First-principles data

formula, space group, method, result
orthorhombic Sr3Bi2O, Cmcm, r²SCAN+rVV10, dNN(Sr–O) 2.31 Å; dNN(Sr–Bi) 3.48 Å
trigonal Ba3HoPu2O9, P-3m1, r2SCAN meta-GGA, dNN(Pu–O) 2.13 Å; dNN(Ho–O) 2.22 Å; dNN(Ba–O) 3.02 Å
K2LiPuCl6, P21/c, r²SCAN+U, dNN(Li–Cl) 2.56 Å; dNN(Pu–Cl) 2.72 Å; dNN(K–Cl) 3.15 Å
tetragonal Nb2GaSb3, P-4m2, r2SCAN meta-GGA, dNN(Ga–Sb) 2.71 Å; dNN(Nb–Ga) 2.86 Å; dNN(Nb–Sb) 2.86 Å
orthorhombic IrSn2, Cmce, r2SCAN meta-GGA, dNN(Ir–Sn) 2.74 Å
CrNi5Ir6, C2/m, r2SCAN meta-GGA, dNN(Ni–Ir) 2.56 Å; dNN(Cr–Ir) 2.59 Å
monoclinic Ta2NbTe6, C2/m, r²SCAN+rVV10, dNN(Ta–Te) 2.67 Å; dNN(Nb–Te) 2.83 Å
orthorhombic La4AsSe3, Cmmm, r²SCAN+rVV10, dNN(La–As) 3.01 Å; dNN(La–Se) 3.05 Å
tetragonal Pd2Pt5Zn, I4/mmm, r2SCAN meta-GGA, shortest Pt–Pt distance 2.73 Å; dNN(Pt–Zn) 2.73 Å; shortest Pd–Pd distance 2.76 Å
LaCo2As2, P4/nmm, r2SCAN meta-GGA, dNN(Co–As) 2.35 Å; dNN(La–As) 3.15 Å
CaPb2RuO6, R-3, r2SCAN meta-GGA, dNN(Ru–O) 1.93 Å; dNN(Ca–O) 2.32 Å; dNN(Pb–O) 2.47 Å